DFT results

As measured, TiO2 (rutile, P42/mnm) has an electron affinity of 3.9 eV (approximate). r2SCAN gives a (100) slab of titanium(IV) oxide(B) (space group C2/m) (film 17.3 angstroms in thickness) an electron affinity (EA) of 4.6 eV.
HSE06@PBE gives a (110) surface slab of indium monophosphide (about 10 Å thick, with antimony in place of the outermost phosphorus) an electron affinity (EA) of 3.7 eV.
HSE06 predicts that a (110) slab of cubic aluminum monophosphide (film 7.7 angstroms in thickness) has an electron affinity (EA) of 4.2 eV.
LDA gives an atomically thin sheet of TlIn₂I₃ an electron affinity (EA) of 2.8 eV.
PBE predicts that a (010) slab of Al₅InAs₆ (space group Cm) (film 6.1 angstroms in thickness) has an electron affinity (EA) of 5.0 eV.
HSE06 predicts that a sheet of MgZnCl4 has an electron affinity (EA) of 2.9 eV.
PBE+D3(BJ) gives a (100) slab of alpha-anhydrous cadmium sulfate (film 6.6 angstroms in thickness) an electron affinity (EA) of 4.5 eV.
HSE06@PBE predicts that a (100) slab of ordered Ge₀.₅Si₀.₅O₂ (space group Pmn2₁) (film 7.0 angstroms in thickness) has an electron affinity (EA) of 5.5 eV.
Experiment gives ZrO2 (phase not stated) an electron affinity of 2.07 eV. HSE06@PBE gives a (100) slab of polar orthorhombic zirconium(IV) oxide (film 10.5 angstroms in thickness) an electron affinity (EA) of 3.1 eV.
LDA gives a sheet of Ga4Te2SeS (space group Cm) (3 layers) (remark: doubtful) an electron affinity (EA) of 4.4 eV.
When CdSe (hexagonal, P63mc) is measured, the electron affinity is 4.95 eV. r2SCAN gives a (110) slab of zinc-blende cadmium(II) selenide (space group F4̄3m) (film 6.6 angstroms in thickness) an electron affinity (EA) of 4.0 eV.
PBE gives a (112̄0) surface slab of ordered Mg₀.₅Zn₀.₅Se (thickness t ≈ 10 Å) an electron affinity (EA) of 3.6 eV.